Computed values

ordered LiSrP0.5Sb0.5 (space group P-6m2) by HSE => calculated direct band gap 1.785 eV
ordered Ga0.25Al0.75P0.25As0.75 (space group Amm2), biaxial ε_∥ = -1.5%, (001) plane by GLLB-SC => calculated direct band gap 2.096 eV
Ba3SrTa2O9 (space group P-3m1), -1.2% biaxial strain in the (10-10) plane by HISS => calculated direct band gap 5.896 eV, elastic strain energy 2.764 meV atom⁻¹, average in-plane stress (tensile positive) -2.442 GPa
germanium tetrafluoride (space group I-43m), 6 GPa by DD-RSH-CAM => calculated direct band gap 12.94 eV
NaBiSSe (space group R3m) by GW (G₀W₀@r2SCAN) => calculated direct band gap 2.244 eV
Ba2SrO3 (barium strontium oxide) (space group P-3m1) by r2SCAN0 => calculated direct band gap 4.707 eV
RaMgSbH (space group P3m1) by HSE => calculated direct band gap 2.657 eV
Sr3Sc2O6 (strontium scandium oxide) (space group I4/mmm) by optPBE-vdW => calculated direct band gap 2.628 eV